{"compound": "TiFe2Co2Au", "space_group": "No. 44", "system": "(001) plane strained biaxially by -1%", "method": "CHGNet 0.3.0 (machine-learned potential)", "atomic volume [Å³ per atom]": 12.8}
{"compound": "SrCa2O3", "space_group": "No. 164", "method": "r2SCAN+rVV10", "hole eff. mass (directional harmonic avg.) [m₀]": 0.877}
{"compound": "PdZn2", "space_group": "No. 225", "system": "fixed PdAl2 cell", "method": "DFT (PBEsol)", "density of states N(E) averaged over approximately E_F ± 0.2 eV [states/eV per atom]": 0.313, "⟨v_F⟩ [10⁵ m/s]": 10.84}
{"compound": "In3P2As", "space_group": "No. 164", "method": "DFT (PBEsol)", "density of states N(E) averaged over approximately E_F ± 0.2 eV [states/eV per atom]": 0.471, "polycrystalline shear modulus in the Voigt-Reuss-Hill approximation [GPa]": 36.62, "Young's modulus (Voigt–Reuss–Hill average) [GPa]": 95.26, "stiffness matrix element C11 [GPa]": 127.4, "stiffness matrix element C12 [GPa]": 51.50, "stiffness matrix element C13 [GPa]": 61.26}
{"compound": "Ba2CdBi2", "space_group": "No. 36", "method": "DFT (PBEsol)", "atomic volume [Å³ per atom]": 38.4}
{"compound": "K2CsI2Br", "space_group": "No. 71", "method": "HSE12", "calculated bandgap [eV]": 5.04}
{"compound": "YFI2", "space_group": "No. 194", "system": "(11-20) plane strained biaxially by +3%", "method": "rVV10", "atomic volume [Å³ per atom]": 29.6}
{"compound": "Zr2Ir3Cd2", "space_group": "No. 166", "system": "+2.4% uniaxial deformation along [1-100]", "method": "DFT-LDA", "calculated bandgap [eV]": 0.00}
{"compound": "Mg3NBi", "space_group": "No. 221", "method": "PET-OMat-S+D3(BJ) (machine-learned potential)", "formation energy from the elements [eV atom⁻¹]": -0.61}
{"compound": "Hf4ZnN2S", "space_group": "No. 187", "method": "vdW-DF2", "density of states N(E) averaged over approximately E_F ± 0.2 eV [states/eV per atom]": 0.293}
{"compound": "MgZnSi2Sb3P", "space_group": "P1", "system": "+1.6% uniaxial strain along [001]", "method": "HSE06 hybrid DFT", "longest Si–neighbour distance in the first coordination sphere [Å]": 2.601, "average strain perpendicular to the loading direction [%]": -0.402}
{"compound": "Ga2AsTe", "space_group": "No. 166", "method": "PET-MAD-S 1.6 (machine-learned potential)", "polycrystalline shear modulus in the Voigt-Reuss-Hill approximation [GPa]": 34.99, "Young's modulus (Voigt–Reuss–Hill average) [GPa]": 88.98, "stiffness matrix element C11 [GPa]": 109.7, "stiffness matrix element C12 [GPa]": 40.96, "stiffness matrix element C13 [GPa]": 42.53, "stiffness matrix element C33 [GPa]": 112.7}
{"compound": "B2NP", "space_group": "No. 115", "system": "(110) plane strained biaxially by +2.4%, remaining dimensions unchanged", "method": "r2SCAN meta-GGA", "calculated minimum direct band gap [eV]": 1.606}
{"compound": "InGaBi2", "space_group": "No. 156", "method": "PET-MAD-S 1.6 (machine-learned potential)", "stiffness matrix element C44 [GPa]": 18.68, "ν (Hill average)": 0.263, "longitudinal acoustic velocity (polycrystalline average) [km s⁻¹]": 3.052, "transverse sound velocity v_t of the polycrystalline aggregate [km s⁻¹]": 1.730, "Debye temperature from elastic wave velocities [K]": 174.8}
{"compound": "WMoPt2", "space_group": "No. 123", "method": "DFT (PBEsol)", "longitudinal acoustic velocity (polycrystalline average) [km s⁻¹]": 5.349, "transverse sound velocity v_t of the polycrystalline aggregate [km s⁻¹]": 2.963, "Debye temperature from elastic wave velocities [K]": 398.6}
{"compound": "PtPd3", "space_group": "No. 65", "method": "DFT (PBEsol)", "λ": 0.357, "mean free path l_e of conduction electrons at 300 K [nm]": 6.775}
{"compound": "full-Heusler FeCo2Ge", "system": "-0.8% uniaxial deformation along [111]", "method": "MACE-MPA-0 (machine-learned potential)", "remark": "without LO-TO splitting", "maximum zone-center phonon frequency (no LO-TO splitting) [1/cm]": 228}
{"compound": "SrSnSSe", "space_group": "No. 123", "method": "DFT (PBEsol)", "formation energy from the elements [eV atom⁻¹]": -1.26}
{"compound": "KHI2", "space_group": "No. 140", "method": "DFT (PBEsol)", "remark": "doubtful", "average electron effective mass [m₀]": 0.29}
{"compound": "GeHf3O8", "space_group": "P2/m", "method": "DD-PBE0", "calculated bandgap [eV]": 4.67}
{"compound": "Tl2H2I3Br", "space_group": "No. 42", "system": "(001) plane strained biaxially by -0.5%", "method": "DFT-LDA", "energy difference ΔE with respect to the unstrained lattice [meV atom⁻¹]": 0.227, "average in-plane stress (σ_xx + σ_yy)/2 (tensile > 0) [GPa]": -0.190}
{"compound": "PbSi5C4Ge2", "space_group": "No. 156", "method": "HSE06 hybrid DFT", "calculated bandgap [eV]": 0.00}
{"compound": "AuAg2In", "space_group": "No. 119", "method": "PET-OMat-S (machine-learned potential)", "atomic volume [Å³ per atom]": 18.9}
{"compound": "NaLi3Cl3Br", "space_group": "Pm-3m", "method": "r2SCAN meta-GGA", "remark": "doubtful", "hole eff. mass (directional harmonic avg.) [m₀]": 1.144}
{"compound": "Ba5La", "space_group": "No. 123", "method": "HSE06 hybrid DFT", "remark": "doubtful: it relaxed to a cell whose proportions differ from the given one's by over 8%", "atomic volume [Å³ per atom]": 61.9}
{"compound": "TiRh4Al3", "space_group": "No. 139", "method": "MACE-MPA-0 (machine-learned potential)", "atomic volume [Å³ per atom]": 13.9}
{"compound": "La3BiO3", "space_group": "No. 12", "method": "DFT (PBEsol)", "atomic volume [Å³ per atom]": 21.8}
{"compound": "MgPb3Sn2Te6", "space_group": "No. 12", "system": "under 8 GPa pressure", "method": "DFT (PBEsol)", "calculated bandgap [eV]": 0.17}
{"compound": "BeZn2SeTe2", "space_group": "No. 156", "method": "DFT (PBEsol)", "remark": "doubtful", "average high-frequency dielectric constant": 8.188, "static refractive index n(0) averaged over directions": 2.861}
{"compound": "Zr4Ti2O3", "space_group": "No. 12", "method": "r2SCAN meta-GGA", "average nearest-neighbor distance around Ti (CN = 3) [Å]": 2.233, "average nearest-neighbor distance around Zr (CN = 3) [Å]": 2.289}
{"compound": "Al2S2Se", "space_group": "No. 44", "method": "DFT (PBEsol)", "hole eff. mass (directional harmonic avg.) [m₀]": 0.765, "polycrystalline shear modulus in the Voigt-Reuss-Hill approximation [GPa]": 20.64, "Young's modulus (Voigt–Reuss–Hill average) [GPa]": 51.29, "ν (Hill average)": 0.242, "longitudinal acoustic velocity (polycrystalline average) [km s⁻¹]": 4.541}
{"compound": "AgCuIn", "space_group": "I4mm", "system": "-4.5% biaxial strain in the (100) plane, other dimensions held", "method": "r2SCAN+SOC", "density of states N(E) averaged over approximately E_F ± 0.2 eV [states/eV per atom]": 0.210, "⟨v_F⟩ [10⁵ m/s]": 13.03, "energy difference ΔE with respect to the unstrained lattice [meV atom⁻¹]": 49.64, "average in-plane stress (σ_xx + σ_yy)/2 (tensile > 0) [GPa]": -11.77}